At the PBEsol+SOC level, Au₈FeMnSc₂ (space group I4/mmm) shows a DOS within ~0.4 eV of E_F of 0.556 states/eV per atom, a maximum atom-resolved spin moment of 3.916 Bohr magnetons and a maximum magnitude of the site-projected orbital moment of 0.019 Bohr magnetons.

According to LDA (VWN), Al₂NiRu (space group Fm-3m) has a DOS within ~0.2 eV of E_F of 0.404 states/eV per atom and an average band velocity magnitude at E_F of 4.526 10⁵ m/s.